We ran r2SCAN meta-GGA on AuTi3S6 (No. 148) and found that its mean Bader charge on gold atoms is 0.38 e, its mean Bader charge on titanium atoms is 1.80 e and its mean Bader charge on sulfur atoms is -0.96 e.
When FeNiPt2 (P4/mmm) is calculated with r2SCAN meta-GGA, the mean Bader charge on iron atoms is 0.80 e, the mean Bader charge on nickel atoms is 0.39 e and the mean Bader charge on platinum atoms is -0.60 e.
We ran r2SCAN meta-GGA on ScPt5Ge (No. 123) and found that its mean Bader charge on scandium atoms is 1.74 e, its mean Bader charge on platinum atoms is -0.50 e and its mean Bader charge on germanium atoms is 0.78 e.
We ran r2SCAN meta-GGA on KAuSn3 (No. 107) and found that its mean Bader charge on potassium atoms is 0.78 e, its mean Bader charge on gold atoms is -0.95 e and its mean Bader charge on tin atoms is 0.06 e.
We ran r2SCAN meta-GGA on Y3Au3Al8 (No. 12) and found that its mean Bader charge on yttrium atoms is 1.60 e, its mean Bader charge on gold atoms is -2.93 e and its mean Bader charge on aluminum atoms is 0.50 e.
We ran r2SCAN meta-GGA on Ba2Sr2Au (P4/mmm) and found that its mean Bader charge on barium atoms is 0.49 e, its mean Bader charge on strontium atoms is 0.65 e and its mean Bader charge on gold atoms is -2.28 e.
When InTi4Se8 (No. 216) is calculated with r2SCAN meta-GGA, the mean Bader charge on indium atoms is 1.15 e, the mean Bader charge on titanium atoms is 1.65 e and the mean Bader charge on selenium atoms is -0.97 e.
When Pd5Ge (C2/m) is calculated with r2SCAN meta-GGA, the mean Bader charge on palladium atoms is -0.12 e and the mean Bader charge on germanium atoms is 0.58 e.
We ran r2SCAN+U on Zn3V4(PO4)6 (No. 2) and found that its mean Bader charge on zinc atoms is 1.45 e, its mean Bader charge on vanadium atoms is 2.05 e, its mean Bader charge on phosphorus atoms is 3.89 e and its mean Bader charge on oxygen atoms is -1.50 e.
When Zr2Co3Zn (No. 166) is calculated with r2SCAN meta-GGA, the mean Bader charge on zirconium atoms is 1.33 e, the mean Bader charge on cobalt atoms is -0.69 e and the mean Bader charge on zinc atoms is -0.58 e.
We ran r2SCAN+rVV10 on Ac2Rh (No. 166) and found that its mean Bader charge on actinium atoms is 1.01 e and its mean Bader charge on rhodium atoms is -2.02 e.
We ran r2SCAN meta-GGA on YB2C2 (No. 127) and found that its mean Bader charge on yttrium atoms is 1.85 e, its mean Bader charge on boron atoms is 1.72 e and its mean Bader charge on carbon atoms is -2.65 e.
When VNiPt4 (No. 12) is calculated with r2SCAN meta-GGA, the mean Bader charge on vanadium atoms is 1.41 e, the mean Bader charge on nickel atoms is 0.36 e and the mean Bader charge on platinum atoms is -0.44 e.
We ran r2SCAN meta-GGA on Pb2OsO5 (Immm) and found that its mean Bader charge on lead atoms is 1.48 e, its mean Bader charge on osmium atoms is 2.48 e and its mean Bader charge on oxygen atoms is -1.09 e.
When C9H12O4 (No. 2) is calculated with r2SCAN+rVV10, the mean Bader charge on carbon atoms is 0.37 e, the mean Bader charge on hydrogen atoms is 0.13 e and the mean Bader charge on oxygen atoms is -1.24 e.
When ZrPt8Al2 (No. 71) is calculated with r2SCAN meta-GGA, the mean Bader charge on zirconium atoms is 1.94 e, the mean Bader charge on platinum atoms is -0.79 e and the mean Bader charge on aluminum atoms is 2.20 e.
When Fe2CoCuN (No. 123) is calculated with r2SCAN meta-GGA, the mean Bader charge on iron atoms is 0.68 e, the mean Bader charge on cobalt atoms is 0.40 e, the mean Bader charge on copper atoms is -0.26 e and the mean Bader charge on nitrogen atoms is -1.51 e.
We ran r2SCAN meta-GGA on NdIrGe (No. 62) and found that its mean Bader charge on neodymium atoms is 1.53 e, its mean Bader charge on iridium atoms is -1.38 e and its mean Bader charge on germanium atoms is -0.15 e.
When Mg3Ga3Sn (No. 176) is calculated with r2SCAN meta-GGA, the mean Bader charge on magnesium atoms is 1.48 e, the mean Bader charge on gallium atoms is -0.68 e and the mean Bader charge on tin atoms is -2.39 e.
When Sc3NiGe2 (No. 62) is calculated with r2SCAN meta-GGA, the mean Bader charge on scandium atoms is 1.52 e, the mean Bader charge on nickel atoms is -1.11 e and the mean Bader charge on germanium atoms is -1.72 e.
We ran r2SCAN meta-GGA on CoNiPt2 (No. 65) and found that its mean Bader charge on cobalt atoms is 0.63 e, its mean Bader charge on nickel atoms is 0.40 e and its mean Bader charge on platinum atoms is -0.51 e.
We ran r2SCAN meta-GGA on BaBiTaO6 (No. 163) and found that its mean Bader charge on barium atoms is 1.71 e, its mean Bader charge on bismuth atoms is 2.61 e, its mean Bader charge on tantalum atoms is 3.00 e and its mean Bader charge on oxygen atoms is -1.22 e.
We ran r2SCAN meta-GGA on Zr5CuSb3 (P63/mcm) and found that its mean Bader charge on zirconium atoms is 1.18 e, its mean Bader charge on copper atoms is -1.19 e and its mean Bader charge on antimony atoms is -1.57 e.
We ran r2SCAN+U on zircon-type praseodymium chromate(V) and found that its mean Bader charge on praseodymium atoms is 2.31 e, its mean Bader charge on chromium atoms is 2.12 e and its mean Bader charge on oxygen atoms is -1.11 e.
We ran r2SCAN meta-GGA on V8Mn (I4/mmm) and found that its mean Bader charge on vanadium atoms is 0.12 e and its mean Bader charge on manganese atoms is -0.96 e.
When CrFe2Ir (No. 119) is calculated with r2SCAN meta-GGA, the mean Bader charge on chromium atoms is 0.78 e, the mean Bader charge on iron atoms is 0.30 e and the mean Bader charge on iridium atoms is -1.38 e.
We ran r2SCAN meta-GGA on SrCu5As2 (Immm) and found that its mean Bader charge on strontium atoms is 1.39 e, its mean Bader charge on copper atoms is 0.03 e and its mean Bader charge on arsenic atoms is -0.76 e.
When Sr2Pt2Sn3 (C2/m) is calculated with r2SCAN meta-GGA, the mean Bader charge on strontium atoms is 1.36 e, the mean Bader charge on platinum atoms is -1.41 e and the mean Bader charge on tin atoms is 0.03 e.
When InCrF3 (No. 12) is calculated with r2SCAN+U+rVV10, the mean Bader charge on indium atoms is 0.83 e, the mean Bader charge on chromium atoms is 1.61 e and the mean Bader charge on fluorine atoms is -0.81 e.
We ran r2SCAN+rVV10 on NiS2 (R-3m) and found that its mean Bader charge on nickel atoms is 0.74 e and its mean Bader charge on sulfur atoms is -0.37 e.
We ran r2SCAN meta-GGA on SRO (No. 63) and found that its mean Bader charge on strontium atoms is 1.59 e, its mean Bader charge on ruthenium atoms is 1.79 e and its mean Bader charge on oxygen atoms is -1.13 e.
When Ag(C4H4N2)(NO2) (No. 15) is calculated with r2SCAN+rVV10, the mean Bader charge on silver atoms is 0.61 e, the mean Bader charge on carbon atoms is 0.55 e, the mean Bader charge on oxygen atoms is -0.63 e, the mean Bader charge on nitrogen atoms is -0.70 e and the mean Bader charge on hydrogen atoms is 0.13 e.